Calculated properties

Compound; Symmetry; Case; Method; Remark; Result
Hf(NMe2)4 adsorbed on bare TiC(100); -; coverage 0.82 per nm², intact; vdW-DF2; the same calculation in r2SCAN+rVV10 missed its lab check; adsorption energy (negative if bound) -1.53 eV
bare (010) surface of NiSi (space group Pnma, b < a and b < c); -; "C atom (bonded to H, 2 C and Ru; one of 4 alike) of intact adsorbed Ru(EtCp)2, adsorbate coverage of 0.44 per nm²"; r2SCAN ΔSCF on r2SCAN+rVV10 geometries; "its lab check passed, but had no case like this; the thin slab distorts; the surface is metastable, as it has a lower form; partly dissociated, with a bond stretched by over 18%"; core-level C 1s binding energy (from the Fermi level, calibrated to one measured line) 284.70 eV
Si(110) covered with hydrogen except at the reacting site; -; band of the Si-H stretch of SiH bonded to Ge and two Si (one mode per cell) at the reacting site after the step SiH3CH3(g) → SiH2CH3* + H* (at two bonded surface atoms (bare Ge and bare Ge)), simulation cell of 1.3 nm²; r2SCAN+rVV10; "not checked against measurements; the product may have lower forms"; infrared intensity (per cell, field normal to the surface) 8.4 km/mol
wurtzite aluminium nitride; -; Na-on-Al substitution, charge 0, spin 1, about Cs symmetry, nucleus: Al with 4 N at 1.87 to 1.88 Å, 1.88 Å from the atom with the most spin, mean of 2 alike; HSE06; the isotropic part lacks core polarization; "isotropic ²⁷Al hyperfine coupling a -14.6 MHz; axial ²⁷Al hyperfine coupling b (A∥ = a + 2b) 0.51 MHz"
o-hafnium(IV) oxide; Pca21; Si-on-Hf substitution paired with a La-on-Hf substitution, charge 0, spin 1/2, about C1 symmetry, nucleus: Si with 4 O at 1.66 to 1.70 Å, part of the defect, 3.01 Å from the atom with the most spin; HSE06; "a lower, rearranged state exists; the electron may be partly the host's own; the isotropic part lacks core polarization"; "isotropic ²⁹Si hyperfine coupling a 12.1 MHz; axial ²⁹Si hyperfine coupling b (A∥ = a + 2b) -0.41 MHz"
hydroxylated monoclinic ZrO2(-111), with 4.5 bridging OH per nm²; -; reaction O-H* + Ti(OiPr)4 → O-Ti(OiPr)3* + iPrOH (first ligand exchange), 1.33 nm² cell; RPBE//r2SCAN+rVV10; not checked against measurements; "reaction energy (from the separated reactants to the separated products) -0.52 eV; reaction energy (from the separated reactants to the separated products, at the best site found) -0.62 eV; reaction energy (from the separated reactants to the adsorbed products, before desorption) 0.77 eV; desorption energy of the gaseous product -1.28 eV"
wurtzite gallium mononitride; -; Fe-on-Ga substitution paired with a B-on-Ga substitution, charge +1, spin 3, about C1 symmetry, nucleus: Ga with 4 N at 1.93 to 1.94 Å, 4.49 Å from the atom with the most spin; HSE06; "a state with opposed spins is lower; not HSE06's ground state; the isotropic part lacks core polarization"; "isotropic ⁶⁹Ga hyperfine coupling a -16.5 MHz; axial ⁶⁹Ga hyperfine coupling b (A∥ = a + 2b) 0.17 MHz"
a-InGaO (In:Ga = 1:5); -; O atom (bonded to 2 Ga at 1.81 to 1.82 Å), sample 8, generated by quenching, no defect introduced; LAK on r2SCAN geometries; "such values missed their lab check; a learned potential made the glass; the sign means little, as η is near 1"; quadrupole coupling C_Q of ¹⁷O -4.69 MHz
an extra Pt atom in amorphous Al2O3; -; mean over cells' lowest sites; HSE06 on r2SCAN geometries; "not checked against measurements; a learned potential made the glass"; "transition level above valence band (+3/+2) 0.49 eV; transition level above valence band (+2/0) 2.43 eV; transition level above valence band (0/-1) 4.65 eV"
oxygen vacancy near the a-La2O3/a-SiO2 interface; -; a-SiO2 side, 0.1 Å from interface 2, local coordination 2 La + 1 Si; HSE06; "one site in one model; a metastable level; not converged with the cell's size; this method missed its lab check"; "transition level above valence band of amorphous La2O3 (+1/0) 2.62 eV; transition level below conduction band of amorphous La2O3 (+1/0) 2.10 eV; transition level above valence band of amorphous SiO2 (+1/0) 4.79 eV; transition level below conduction band of amorphous SiO2 (+1/0) 2.68 eV"
thermal ALD of Co on Co(0001) from Co(EtCp)2, then H2O; -; doses: 10 Pa for 2 s then 100 Pa for 10 s, with 5 s purges; a mean-field microkinetic model on r2SCAN+rVV10//rev-vdW-DF2 (worse than guessing on published processes); "this model missed its lab check; the model has no sink for the precursor's carbon, so any that stays limits growth; saturation is unsure, as dense layers rebuild the surface; self-limited growth"; net Co growth per cycle (400 °C) 1.1 atoms/nm²
a-InZnO (In:Zn = 2:1); -; "In atom (with a share of the trapped electrons; neighbours O at 2.13, 2.15 and 2.24 Å; nearest metal Zn at 3.20 Å; 1.56 Å from the defect) at an O vacancy (charge 0; the missing O was bonded to 3 In; nearest metals In at 1.6 Å, In at 2.0 Å, In at 2.4 Å, Zn at 3.1 Å and In at 3.5 Å)"; r2SCAN ΔSCF; "not checked against measurements; a learned potential made the glass"; core-level In 3d binding-energy shift (relative to its element's mean in the defect-free film) -0.26 eV
amorphous-phase Ga2O3; -; "O atom (bonded to 3 Ga; 2.69 Å from the defect) (the higher in coupling of 2 such) at an O vacancy (charge +2; the missing O was bonded to 3 Ga; nearest metals Ga at 1.9 Å, Ga at 2.4 Å, Ga at 2.7 Å, Ga at 3.0 Å and Ga at 3.2 Å)"; r2SCAN; "such values missed their lab check; a learned potential made the glass"; "quadrupole coupling C_Q of ¹⁷O 6.29 MHz; field-gradient asymmetry η 0.42"
adsorbate-free Rh(111); -; "Si atom (in a molecule with no bond to the surface; bonded to 3 H and N) of intact adsorbed SiH3(NiPr2), adsorbate coverage of 1.01 per nm²"; r2SCAN on r2SCAN+rVV10 geometries; at best metastable, as a reacted form is lower; Bader charge of Si (ground state) 2.73 e
a-InZnO (In:Zn = 1:2); -; "O atom (bonded to 2 In and 2 Zn; 3.85 Å from the defect) at interstitial H (charge -1; as H on metal; nearest metals Zn at 1.8 Å, In at 1.9 Å, In at 2.3 Å, Zn at 2.8 Å and Zn at 3.2 Å)"; r2SCAN; "not checked against measurements; a learned potential made the glass; usually not the lowest form at this charge; includes a lasting rearrangement of the glass; without the cell's charged background, about 0.2 eV higher per unit of positive charge; with the core hole its sign may differ"; "initial-state O 1s binding-energy shift (relative to its element's mean in the defect-free film) -0.12 eV; initial-state O 1s binding-energy shift (relative to the same atom without the defect) -0.24 eV"
F-43m AlP with [Cd_Al] = 1.5×10²¹ cm⁻³ (6.25% of Al sites); -; periodic neutral impurities, r2SCAN lattice of the undoped host, spin-orbit coupling neglected; LAK on r2SCAN geometries; not checked against measurements; "shift of the valence band edge on doping (aligned at the host's cores) 0.249 eV; spectral weight kept by the valence band edge 75 %; share of the valence band edge on Cd 8.0 %; shift of the conduction band edge on doping (aligned at the host's cores) 0.109 eV; spectral weight kept by the conduction band edge 97 %; share of the conduction band edge on Cd 3.1 %"